| Compound | Symmetry | System | Functional | Remark | Result |
|---|---|---|---|---|---|
| MoSi$_2$ | I4/mmm, #139 | tin diffusion via vacancies, occupying the Si lattice site, associated with a missing Si atom | r²SCAN | not checked against measurements; activation energies built on it missed their lab check | E$_m$ in the (001) plane 0.84 eV; upper bound on the barrier to 3D long-range migration, E$_m$ 1.82 eV; E$_{saddle}$,max (solute hops) − E$_{min}$ (solute–vacancy pair) 0.53 eV |
| PdSi | Pnma, #62 | native palladium interstitial (Pd$_\text{i}$) | RPBE | the same calculation in r2SCAN missed its lab check on diffusion in compounds | energy barrier for migration in the a direction, E$_m$ 1.41 eV; E$_a$ for diffusion ∥ a, including the formation energy, stoichiometric material at 300 °C 3.32 eV; migration barrier along b 1.21 eV; b-axis diffusion activation energy, E$_f$ + E$_m$, stoichiometric crystal at 300 °C 3.12 eV; migration energy along the c axis 1.41 eV; defect formation energy plus migration barrier along the c axis, stoichiometric crystal at 300 °C 3.32 eV |